Simulation summary

At the r2SCAN level, the (11-20) facet of Ti4C2SbP (No. 187) (4.8 Å thick) shows an average nearest-neighbour interatomic distance of 2.187 Å, a height difference between the highest and lowest nuclei in the film of 4.082 Å and a smallest interatomic separation of 1.993 Å.
At the r2SCAN level, the (110) facet of Zr5Ru4Ni (No. 123) (9.1 Å thick) shows an average nearest-neighbour interatomic distance of 2.691 Å, a height difference between the highest and lowest nuclei in the film of 7.049 Å and a smallest interatomic separation of 2.582 Å.
At the r2SCAN level, the (100) facet of AgIn8 (No. 139) (19.6 Å thick) shows an average nearest-neighbour interatomic distance of 3.124 Å, a height difference between the highest and lowest nuclei in the film of 17.69 Å and a smallest interatomic separation of 2.997 Å.
At the r2SCAN level, the (110) facet of Mg3HfPd4 (No. 123) (9.2 Å thick) shows an average nearest-neighbour interatomic distance of 2.684 Å, a height difference between the highest and lowest nuclei in the film of 7.058 Å and a smallest interatomic separation of 2.613 Å.
According to r2SCAN, the (10-11) surface of Ni4Zn (R-3m) (6.5 Å film) has an average nearest-neighbour interatomic distance of 2.393 Å, a height difference between the highest and lowest nuclei in the film of 5.505 Å and a smallest interatomic separation of 2.367 Å.
According to r2SCAN, the (100) surface of CrB-type ScSi (Cmcm) (9.9 Å film) has an average nearest-neighbour interatomic distance of 2.573 Å, a height difference between the highest and lowest nuclei in the film of 8.071 Å and a smallest interatomic separation of 2.346 Å.
According to r2SCAN, the (100) facet of rutile-type ruthenia (11.2 Å thick) has an average nearest-neighbour interatomic distance of 1.921 Å, a height difference between the highest and lowest nuclei in the film of 10.91 Å and a smallest interatomic separation of 1.888 Å.
According to r2SCAN, the (11-20) facet of AuIn2Sn2Sb (No. 166) (10.8 Å thick) has an average nearest-neighbour interatomic distance of 2.890 Å, a height difference between the highest and lowest nuclei in the film of 8.764 Å and a smallest interatomic separation of 2.759 Å.
According to r2SCAN, the (11-20) facet of Zr4CSb2As (No. 164) (9.0 Å thick) has an average nearest-neighbour interatomic distance of 2.536 Å, a height difference between the highest and lowest nuclei in the film of 8.235 Å and a smallest interatomic separation of 2.190 Å.
According to PBEsol, the (110) facet of Co5InAl4 (No. 123) (8.0 Å thick) has an average nearest-neighbour interatomic distance of 2.437 Å, a height difference between the highest and lowest nuclei in the film of 6.890 Å and a smallest interatomic separation of 2.382 Å.
According to r2SCAN, the (010) facet of Co5PdNi6 (No. 65) (15.7 Å thick) has an average nearest-neighbour interatomic distance of 2.439 Å, a height difference between the highest and lowest nuclei in the film of 14.18 Å and a smallest interatomic separation of 2.328 Å.
At the r2SCAN level, the (110) facet of WPt4 (No. 87) (4.4 Å thick) shows an average nearest-neighbour interatomic distance of 2.642 Å, a height difference between the highest and lowest nuclei in the film of 3.243 Å and a smallest interatomic separation of 2.637 Å.
According to PBEsol, a (101)-oriented film of TaRu5Si4 (~9 Å thick, indexed on the ordered crystal's axes, outermost Ru replaced by Co) has an average nearest-neighbour interatomic distance of 2.425 Å, a distance between the outermost atomic planes of 7.585 Å and a distance from a substituted site to the nearest host atom in the film of 2.329 Å.
According to r2SCAN, the (100) facet of Hf5CN4 (No. 12) (13.9 Å thick) has an average nearest-neighbour interatomic distance of 2.187 Å, a height difference between the highest and lowest nuclei in the film of 12.66 Å and a smallest interatomic separation of 2.020 Å.
According to r2SCAN, the (001) facet of Ca6Pt5Au (No. 71) (7.3 Å thick) has an average nearest-neighbour interatomic distance of 2.947 Å, a height difference between the highest and lowest nuclei in the film of 5.105 Å and a smallest interatomic separation of 2.875 Å.
According to r2SCAN, the (110) facet of VPt8 (No. 139) (17.6 Å thick) has an average nearest-neighbour interatomic distance of 2.669 Å, a height difference between the highest and lowest nuclei in the film of 15.59 Å and a smallest interatomic separation of 2.589 Å.
At the r2SCAN level, the (10-10) surface of ZrPdSi (P-62m) (5.7 Å film) shows an average nearest-neighbour interatomic distance of 2.595 Å, a height difference between the highest and lowest nuclei in the film of 4.521 Å and a smallest interatomic separation of 2.525 Å.
At the r2SCAN level, the (100) facet of CsAgCdTe2 (No. 119) (6.8 Å thick) shows an average nearest-neighbour interatomic distance of 2.946 Å, a height difference between the highest and lowest nuclei in the film of 5.340 Å and a smallest interatomic separation of 2.675 Å.
At the r2SCAN level, the (110) facet of SrPtIn4 (No. 63) (8.8 Å thick) shows an average nearest-neighbour interatomic distance of 2.853 Å, a height difference between the highest and lowest nuclei in the film of 7.832 Å and a smallest interatomic separation of 2.699 Å.
At the r2SCAN+rVV10 level, a two-dimensional (2D) nanosheet of MgSnO2 (No. 25) (1L) shows an average nearest-neighbour interatomic distance of 2.040 Å, a distance between the outermost atomic planes of 2.320 Å, a unit-cell edge length a of 3.890 Å and a lattice parameter b of 11.26 Å.
According to r2SCAN, the (0001) facet of Mg2Sc3Pd4 (No. 164) (8.7 Å thick) has an average nearest-neighbour interatomic distance of 2.701 Å, a height difference between the highest and lowest nuclei in the film of 7.197 Å and a smallest interatomic separation of 2.640 Å.
According to r2SCAN, the (001) facet of La2IrRhB2N2 (No. 115) (15.0 Å thick) has an average nearest-neighbour interatomic distance of 1.943 Å, a height difference between the highest and lowest nuclei in the film of 12.63 Å and a smallest interatomic separation of 1.452 Å.
At the r2SCAN level, the (110) facet of Zr2ZnIn (No. 123) (6.4 Å thick) shows an average nearest-neighbour interatomic distance of 2.946 Å, a height difference between the highest and lowest nuclei in the film of 4.714 Å and a smallest interatomic separation of 2.863 Å.
According to r2SCAN, the (110) surface of Ti2Ag3 (P4/nmm) (4.7 Å film) has an average nearest-neighbour interatomic distance of 2.709 Å, a height difference between the highest and lowest nuclei in the film of 2.887 Å and a smallest interatomic separation of 2.537 Å.
At the HSE06 level, the (100) facet of orthorhombic perovskite sodium iron trifluoride (8.5 Å thick) shows an average nearest-neighbour interatomic distance of 2.033 Å, a height difference between the highest and lowest nuclei in the film of 7.503 Å and a smallest interatomic separation of 1.898 Å.
According to r2SCAN, the (10-10) facet of ScAgSn (No. 186) (3.9 Å thick) has an average nearest-neighbour interatomic distance of 2.817 Å, a height difference between the highest and lowest nuclei in the film of 2.881 Å and a smallest interatomic separation of 2.705 Å.
At the PBEsol level, the (100) facet of BaFeCoP2 (No. 119) (3.7 Å thick) shows an average nearest-neighbour interatomic distance of 2.346 Å, a height difference between the highest and lowest nuclei in the film of 3.542 Å and a smallest interatomic separation of 2.111 Å.
At the HSE06 level, the (110) facet of Sr3In2As4 (No. 12) (12.1 Å thick) shows an average nearest-neighbour interatomic distance of 2.753 Å, a height difference between the highest and lowest nuclei in the film of 11.06 Å and a smallest interatomic separation of 2.511 Å.
At the r2SCAN level, the (100) facet of Pd5Ag7 (No. 12) (6.4 Å thick) shows an average nearest-neighbour interatomic distance of 2.794 Å, a height difference between the highest and lowest nuclei in the film of 4.892 Å and a smallest interatomic separation of 2.738 Å.
According to PBEsol, the (100) facet of VCoPtPd (No. 119) (7.5 Å thick) (remark: doubtful) has an average nearest-neighbour interatomic distance of 2.536 Å, a height difference between the highest and lowest nuclei in the film of 5.768 Å and a smallest interatomic separation of 2.501 Å.
According to r2SCAN, the (11-20) facet of BaAuO2 (No. 166) (4.2 Å thick) has an average nearest-neighbour interatomic distance of 2.057 Å, a height difference between the highest and lowest nuclei in the film of 1.974 Å and a smallest interatomic separation of 1.906 Å.
According to r2SCAN, the (001) facet of Y5Bi4S (No. 87) (6.1 Å thick) has an average nearest-neighbour interatomic distance of 2.980 Å, a height difference between the highest and lowest nuclei in the film of 3.757 Å and a smallest interatomic separation of 2.720 Å.